{"formula": "Si(100)-2×1 surface saturated with H–Si–Si–OH dimers, all oriented the same way within a row", "case": "Sn atom (bonded to 4 Cl, and to O of the surface) of intact adsorbed SnCl4, areal coverage of 0.85 per square nanometer", "xc": "r²SCAN ΔSCF on r²SCAN+rVV10 geometries", "remark": "not checked against measurements; the surface is metastable, as it has a lower form; at best metastable, as a reacted form is lower; less sure, as electrons probably drifted into a level that the hole pulls down", "ΔEB(Sn 3d5/2) relative to Sn bound to 4 Cl in SnCl4(g) [eV]": -2.96, "Sn 3d5/2 BE shift due to final-state effects, referenced to Sn with 4 bonded Cl neighbors in SnCl4 vapor [eV]": -2.09}